{"formula": "hydroxylated monoclinic ZrO2(001), with 7.5 bridging OH per nm²", "case": "C atom (in C9H24N3Zr; bonded to 3 H and C; one of 3 alike) of the adsorbed product of the step O-H* + Zr(NEtMe)4 → O-Zr(NEtMe)3* + HNEtMe, coverage 0.93 per nm²", "xc": "PBEsol ΔSCF on r2SCAN+rVV10 geometries", "remark": "its lab check passed, but had no case like this; the product may have lower forms", "core-level C 1s binding energy (from the vacuum level of the adsorbate-free surface, calibrated to one measured line) [eV]": 289.59}
{"formula": "amorphous HfO2 bearing 6.7 OH groups per square nanometer", "case": "C atom (in C12H33HfN4; bonded to 2 H, N and C; C-N 1.48 Å, C-C 1.51 Å) of reacted Hf(NEtMe)4 (turned into C12H33HfN4 (with H from the slab, on O)), coverage 0.42 × 10¹⁴ cm⁻²", "xc": "PBEsol ΔSCF on r2SCAN+rVV10 geometries", "remark": "its lab check passed, but had no case like this; one small patch, and a learned potential made the glass; other products may be lower", "core-level C 1s binding energy (from the vacuum level of the adsorbate-free surface, calibrated to one measured line) [eV]": 290.38}
{"formula": "hydroxylated wurtzite ZnO(0001), with 5.6 bridging OH per nm²", "case": "C atom (in C6H15InN; bonded to 2 H, C and In) of the adsorbed product of the step O-H* + InMe2(dmp) → O-InMe(dmp)* + CH4 (dmp = 3-dimethylaminopropyl), coverage 0.92 per nm²", "xc": "HSE06 ΔSCF on r2SCAN+rVV10 geometries", "remark": "its lab check passed, but had no case like this; the slab has an unscreened polarization field; the slab's own field lowers the top's lines by roughly 0.2 eV against the substrate's; the product may have lower forms", "core-level C 1s binding energy (from the vacuum level of the adsorbate-free surface, calibrated to one measured line) [eV]": 287.25}
{"formula": "amorphous Si3N4 terminated with 4.3 F and 4.3 NH per nm²", "case": "C atom (bonded to 3 H and Al; one of 3 alike) of intact adsorbed AlMe3, coverage 0.86 × 10¹⁴ cm⁻²", "xc": "PBEsol ΔSCF on r2SCAN+rVV10 geometries", "remark": "its lab check passed, but had no case like this; one small patch, and a learned potential made the glass; the surface is metastable, as it has a lower form", "core-level C 1s binding energy (from the vacuum level of the adsorbate-free surface, calibrated to one measured line) [eV]": 287.58}
{"formula": "clean diamond(100)-(2×1) surface with symmetric dimers", "case": "C atom (in CH2AlCl; bonded to 2 H and Al, and to C of the surface) of reacted AlMe2Cl (split into CH2AlCl (on C), CH3 (on C) and H (on C)), coverage 0.99 × 10¹⁴ cm⁻²", "xc": "HSE06 ΔSCF on r2SCAN+rVV10 geometries", "remark": "its lab check passed, but had no case like this; other products may be lower", "core-level C 1s binding energy (from the vacuum level of the adsorbate-free surface, calibrated to one measured line) [eV]": 289.35, "core-level C 1s binding-energy shift (relative to the substrate's own line) [eV]": -1.65}
{"formula": "low-cristobalite SiO2 (101) facet carrying trimethylsilyloxy groups at 2.4/nm² and OH at 2.4/nm²", "case": "C atom (in a molecule with no bond to the surface; bonded to 2 H and 2 C; one of 2 alike) of intact adsorbed butanal, coverage 0.61 × 10¹⁴ cm⁻²", "xc": "PBEsol ΔSCF on r2SCAN+rVV10 geometries", "remark": "its lab check passed, but had no case like this; one of several forms of this termination; at best metastable, as a reacted form is lower", "core-level C 1s binding energy (from the vacuum level of the adsorbate-free surface, calibrated to one measured line) [eV]": 290.12}
{"formula": "hydroxyl-covered β-Ga2O3(010) slab with 5.8 terminal and 5.8 bridging OH per nm² of surface", "case": "C atom (in C4H10GaO; bonded to 2 H, C and Ga) of the adsorbed product of the step O-GaEt2* + N2O → O-GaEt(OEt)* + N2 (earlier: GaEt3 binds at O-H and loses Et as C2H6), coverage 0.73 × 10¹⁴ cm⁻²", "xc": "HSE06 ΔSCF on r2SCAN+rVV10 geometries", "remark": "its lab check passed, but had no case like this; the product may have lower forms", "core-level C 1s binding energy (from the vacuum level of the adsorbate-free surface, calibrated to one measured line) [eV]": 289.72}
{"formula": "bare Ru(0001)", "case": "C atom (bonded to 3 H and C; one of 3 alike) of intact adsorbed tBuOH, coverage 0.99 per nm²", "xc": "RPBE ΔSCF on r2SCAN+rVV10 geometries", "remark": "its lab check passed, but had no case like this", "core-level C 1s binding energy (from the Fermi level, calibrated to one measured line) [eV]": 284.61}
{"formula": "bare amorphous Al2O3", "case": "C atom (in CH3O; bonded to 3 H and O) of reacted MeOH (split into CH3O (on Al) and H (on O)), coverage 0.90 per nm²", "xc": "HSE06 ΔSCF on r2SCAN+rVV10 geometries", "remark": "one small patch, and a learned potential made the glass; other products may be lower", "core-level C 1s binding energy (from the vacuum level of the adsorbate-free surface, calibrated to one measured line) [eV]": 291.77}
{"formula": "pristine GaN (10-10) facet", "case": "C atom (bonded to 3 H, and to Ga of the surface) of intact adsorbed AlMe3, coverage 1.01 × 10¹⁴ cm⁻²", "xc": "r2SCAN ΔSCF on r2SCAN+rVV10 geometries", "remark": "its lab check passed, but had no case like this; partly dissociated, with a bond stretched by over 18%; at best metastable, as a reacted form is lower", "core-level C 1s binding energy (from the vacuum level of the adsorbate-free surface, calibrated to one measured line) [eV]": 289.26}
{"formula": "bare Rh(111) slab", "case": "C atom (in CH3; bonded to 3 H, and to 2 Rh of the surface) of the adsorbed product of the step AlMe3 → AlMe2* + Me*, coverage 1.01 × 10¹⁴ cm⁻²", "xc": "r2SCAN ΔSCF on r2SCAN+rVV10 geometries", "remark": "its lab check passed, but had no case like this; the product may have lower forms", "core-level C 1s binding energy (from the Fermi level, calibrated to one measured line) [eV]": 283.85}
{"formula": "bare Co(0001) slab", "case": "C atom (bonded to 2 H, N and C; one of 3 alike) of intact adsorbed NEt3, coverage 1.19 × 10¹⁴ cm⁻²", "xc": "PBEsol ΔSCF on r2SCAN+rVV10 geometries", "remark": "its lab check passed, but had no case like this; the hole is probably overscreened in this small cell", "core-level C 1s binding energy (from the Fermi level, calibrated to one measured line) [eV]": 285.83}
{"formula": "bare anatase TiO2(101)", "case": "C atom (bonded to 3 H and N; one of 6 alike) of intact adsorbed SiH(NMe2)3, coverage 0.86 per nm²", "xc": "HSE06 ΔSCF on r2SCAN+rVV10 geometries", "remark": "its lab check passed, but had no case like this; at best metastable, as a reacted form is lower", "core-level C 1s binding energy (from the vacuum level of the adsorbate-free surface, calibrated to one measured line) [eV]": 290.91}
{"formula": "bare Pt(111) slab", "case": "C atom (in C2H5; bonded to 3 H and C; one of 2 alike) of reacted AlEt3 (split into C2H5Al (on Pt) and 2 × C2H5 (on Pt)), coverage 0.94 × 10¹⁴ cm⁻²", "xc": "r2SCAN ΔSCF on r2SCAN+rVV10 geometries", "remark": "its lab check passed, but had no case like this; other products may be lower", "core-level C 1s binding energy (from the Fermi level, calibrated to one measured line) [eV]": 283.63}
{"formula": "bare Ta(110) slab", "case": "C atom (in C5O5W; bonded to O and W; one of 2 alike) of reacted W(CO)6 (split into C5O5W (on Ta) and CO (on Ta)), coverage 0.81 × 10¹⁴ cm⁻²", "xc": "PBEsol ΔSCF on r2SCAN+rVV10 geometries", "remark": "its lab check passed, but had no case like this; other products may be lower", "core-level C 1s binding energy (from the Fermi level, calibrated to one measured line) [eV]": 285.74}